First-principles data

With r2SCAN+rVV10, we obtain for Li$_6$Nb$_5$WOF$_{35}$ in P1 an E$_f$ of -3.31 eV per atom.

Calculations on PbMg38O39 in I4/m with DFT-r2SCAN yield an E$_f$ of -2.90 eV per atom.

With DFT-r2SCAN, we obtain for Ti$_{16}$Ga$_7$C$_8$Br in P$\bar{6}$m2 an E$_f$ of -0.85 eV per atom.

With r2SCAN+rVV10, we obtain for Cs$_4$Ca$_4$La$_{10}$Te$_{15}$ in P$\bar{3}$m1 an E$_f$ of -1.67 eV per atom.